First-principles data

1. Ni₆GeS₂ in I4mm: DFT (r2SCAN) (remark: the magnetic order is undecided) max. atomic moment 0.33 μB, volume magnetization μ_0M 0.00 T, magnitude of the spin polarization at the Fermi level 0.0 %, energetic preference for ferromagnetism over the lowest-lying alternative ordering -2 meV per magnetic atom
2. thallium copper sulfide TlCuS in Pnma: hybrid DFT (HSE06) theoretical minimum direct band gap 1.01 eV
3. iron molybdenum oxide Fe₃MoO₆ in R3: DFT (r2SCAN) (remark: the magnetic order is undecided) net magnetization 0.20 μB/atom
4. calcium titanium fluoride Ca₅Ti₃F₁₆ in R3̄m: DFT (r2SCAN) (remark: the magnetic order is undecided) net magnetization 0.25 μB/atom
5. Ni₄Sb₂O₉ in Cc: r2SCAN+U net magnetization 0.00 μB/atom
6. silver iron selenide AgFeSe₂ in Pc: r2SCAN+rVV10 calculated density 5.75 g/cm^3, cohesive energy per atom 3.48 eV/atom, electronic DOS g(E_F) 0.22 per eV per atom
7. tetragonal scheelite BiVO₄ in I4₁/a: DFT (r2SCAN) bulk modulus B 140 GPa; vs experiment: BiVO4 (C2/c): bulk modulus = 150 GPa
8. cesium samarium telluride CsSmTe₂ in R3̄m: DFT (PBE) (remark: 4f moments left out) net magnetization 0.00 μB/atom
9. La2GaGe2 in Amm2: DFT (r2SCAN) max. atomic moment 0.16 μB, volume magnetization μ_0M 0.04 T, magnitude of the spin polarization at the Fermi level 13 %, energetic preference for ferromagnetism over the lowest-lying alternative ordering 20.8 meV per magnetic atom
10. Eu₃S₂F₄ in I4/mmm: DFT (PBE) shear modulus 37 GPa, Young's modulus (Y) 95 GPa
11. Cs2CrCl6 in I4/mmm: r2SCAN+U E_f -1.67 eV/atom
12. Lu2HfSe4S in C2/m: r2SCAN+rVV10 volume per atom 25.7 Å³/atom